Computed values

Compound & Symmetry & Case & Method & Remark & Result \\
\hline
KNaTeCl6 & P312 & - & r2SCAN+D3(BJ)-ATM & - & mean electronic dielectric constant ε_∞ 2.952; zero-frequency electronic refractive index (directional average) 1.718; refractive index difference n_e − n_o -0.045 \\
Cs4Na2Li2Te3Se & Fmm2, No. 42 & - & PBEsol & - & mean electronic dielectric constant ε_∞ 4.551; zero-frequency electronic refractive index (directional average) 2.133 \\
BaSrZr2O6 & R3, No. 146 & - & PBEsol & - & mean electronic dielectric constant ε_∞ 4.192; zero-frequency electronic refractive index (directional average) 2.047; refractive index difference n_e − n_o -0.108 \\
RbSnInBr4Cl2 & C2, No. 5 & - & r2SCAN & - & mean electronic dielectric constant ε_∞ 3.170; zero-frequency electronic refractive index (directional average) 1.780 \\
SrCu2SiS3Se & P1, No. 1 & +1.6% biaxial strain in the (001) plane & r2SCAN+D4 & - & mean electronic dielectric constant ε_∞ 5.944; zero-frequency electronic refractive index (directional average) 2.438 \\
AlIn4P4Sb & P1, No. 1 & - & PBEsol & doubtful & mean electronic dielectric constant ε_∞ 11.86; zero-frequency electronic refractive index (directional average) 3.443 \\
Zn3SeTe2 & Cc, No. 9 & - & PBEsol & doubtful & mean electronic dielectric constant ε_∞ 8.649; zero-frequency electronic refractive index (directional average) 2.941 \\
BaZnMgTe3 & Cmcm, No. 63 & - & r2SCAN & doubtful & mean electronic dielectric constant ε_∞ 8.371; zero-frequency electronic refractive index (directional average) 2.893 \\